| crystal | functional | remark | mass per unit volume [g/cm³] | elastic modulus (E) [GPa] | ⟨CN_cation⟩ | mean nearest-neighbour bond distance [Å] | ΔE_form [eV/atom] |
|---|---|---|---|---|---|---|---|
| a-In2O3-SnO2-ZnO (molar ratio 21.2:41.2:37.6) | r²SCAN+rVV10 | a learned potential made the glass | 6.473 | 110.707 | 5.326 | 2.084 | -1.717 |